Computed values

HSE06 gives substitutional indium on the tungsten site (site 2 of 2) in trigonal ordered Ta$_{0.5}$Nb$_{0.5}$WSe$_{4}$ (P3m1) (on 1 of 8 sublattice sites) (remark: doubtful: it includes the strain energy of another functional's geometry) a substitution energy of 4.16 eV.
LAK gives substitutional germanium on the gallium site in orthorhombic Al2 As4 B1 Ga1 (Pmm2) (on 1 of 4 sublattice sites) (remark: doubtful: it includes the strain energy of another functional's geometry) a substitution energy of 1.71 eV.